Computed values

With HSE06, we obtain for Ni2CrIn3O6 [#12] a largest spin moment on one atom of 2.581 μB. With PBEsol, we obtain for Rb2AuI [Fm-3m] (remark: doubtful) a mean electron effective mass of 0.47 m_e. Calculations on Ga4NP2As [#115] with PBEsol on HSE06 bands+SOC yield an electron mobility at 300 K (mean over directions) of 2130 cm²/(V s), an electron mobility at 300 K (in the basal plane) of 2005 cm²/(V s), an electron mobility at 300 K (along c) of 2380 cm²/(V s), a hole mobility at 300 K (mean over directions) of 246.1 cm²/(V s), a hole mobility at 300 K (in the basal plane) of 303.1 cm²/(V s) and a hole mobility at 300 K (along c) of 132.1 cm²/(V s). Calculations on W3S5Se [#156] with rVV10 yield an elastic constant C13 of 15.92 GPa, an elastic constant C33 of 52.89 GPa, an elastic constant C44 of 14.59 GPa and a Poisson's ratio (Hill average) of 0.235. Calculations on IrPTe [P213] with PBEsol (remark: without LO-TO splitting) yield a highest zone-center phonon frequency of 381 cm-1. Calculations on Ge2Sn4Se5Te [#156] (-1.5% biaxial strain parallel to (11-20), zero out-of-plane strain) with PBEsol yield an energy relative to the unstrained cell of 4.157 meV/atom and a mean in-plane stress, positive in tension of -1.854 GPa. With PBEsol, we obtain for AgCu3Cs4 [#25] a volume of 37.2 Å³/atom. With PET-OMAD-S (machine-learned potential), we obtain for MoTa2NbC4 [Pmmm] a bulk modulus of 303 GPa.